[LAK on r²SCAN geometries] amorphous oxide of In and Zn in the atomic ratio 1:1, In atom (bonded to 5 O; 2.74 Å from the defect) at an O vacancy holding two H (charge 0; as two H on metals; the missing O was bonded to 3 In and 1 Zn; nearest metals Zn at 1.9 Å, In at 2.1 Å, In at 2.2 Å, In at 2.7 Å and Zn at 3.2 Å) (remark: such values missed their lab check, which had only other elements; a learned potential made the glass): ¹¹⁵In quadrupole coupling C_Q (eQV_zz/h) = -308 MHz
[LAK on r²SCAN geometries] a-InGaZnO4 (cooling rate 270 K/ps), In atom (bonded to 7 O at 2.14 to 2.36 Å), defect-free quenched configuration #4 (remark: such values missed their lab check, which had only other elements; a learned potential made the glass; the sign means little, as η is near 1): ¹¹⁵In quadrupole coupling C_Q (eQV_zz/h) = 104 MHz
[HSE06 on r²SCAN geometries] non-crystalline In–Ga–Zn oxide with [In]:[Ga]:[Zn] = 2:1:1, In atom (bonded to 5 O; 3.47 Å from the defect) at interstitial H (charge -1; as H on metal; nearest metals In at 1.9 Å, In at 1.9 Å, In at 2.9 Å, Zn at 3.3 Å and Ga at 3.4 Å) (remark: such values missed their lab check, which had only other elements; a learned potential made the glass; usually not the lowest form at this charge; the sign means little, as η is near 1): ¹¹⁵In quadrupole coupling C_Q (eQV_zz/h) = -114 MHz
[LAK on r²SCAN geometries] a-In2O3, In atom (bonded to 6 O at 2.11 to 2.32 Å), defect-free quenched configuration #2 (remark: such values missed their lab check, which had only other elements; a learned potential made the glass): ¹¹⁵In quadrupole coupling C_Q (eQV_zz/h) = 245 MHz
[LAK on r²SCAN geometries] non-crystalline In–Ga–Zn oxide with [In]:[Ga]:[Zn] = 4:2:3, In atom (bonded to 6 O; 2.50 Å from the defect) at interstitial H (charge -1; as a hydroxyl; nearest metals In at 2.4 Å, In at 2.5 Å, Ga at 2.9 Å, Ga at 2.9 Å and In at 3.1 Å) (remark: such values missed their lab check, which had only other elements; a learned potential made the glass; it may ionize in a larger cell; metals trap two of the electrons, and in HSE06 such forms are almost never as stable as charge +1; includes a lasting rearrangement of the glass): ¹¹⁵In quadrupole coupling C_Q (eQV_zz/h) = 181 MHz
[r2SCAN meta-GGA] non-crystalline In–Ga–Zn oxide with [In]:[Ga]:[Zn] = 5:1:6, In atom (bonded to 4 O at 1.98 to 2.22 Å), defect-free quenched configuration #3 (remark: such values missed their lab check, which had only other elements; a learned potential made the glass): ¹¹⁵In quadrupole coupling C_Q (eQV_zz/h) = -461 MHz, quadrupole asymmetry parameter η = 0.37
[HSE06 on r²SCAN geometries] amorphous oxide of In and Zn in the atomic ratio 1:2, In atom (with a share of the trapped electrons; neighbours O at 2.09, 2.30 and 2.31 Å; nearest metal Zn at 2.66 Å; 1.48 Å from the defect) at an O vacancy (charge 0; the missing O was bonded to 2 In and 2 Zn; nearest metals In at 1.5 Å, Zn at 1.9 Å, In at 2.6 Å, Zn at 3.0 Å and Zn at 3.0 Å) (remark: such values missed their lab check, which had only other elements; a learned potential made the glass): ¹¹⁵In quadrupole coupling C_Q (eQV_zz/h) = -485 MHz, quadrupole asymmetry parameter η = 0.78
[LAK on r²SCAN geometries] amorphous In-Ga-Zn oxide (In:Ga:Zn = 10:1:1), In atom (neighbours O at 2.12, 2.18, 2.19, 2.19 and 2.44 Å; H at 1.78 Å; nearest metal Ga at 3.19 Å; 1.78 Å from the defect) at interstitial H (charge -1; as H on metal; nearest metals In at 1.8 Å, In at 2.0 Å, Ga at 3.2 Å, In at 3.3 Å and Zn at 3.5 Å) (remark: such values missed their lab check, which had only other elements; a learned potential made the glass; usually not the lowest form at this charge): ¹¹⁵In quadrupole coupling C_Q (eQV_zz/h) = -219 MHz, quadrupole asymmetry parameter η = 0.66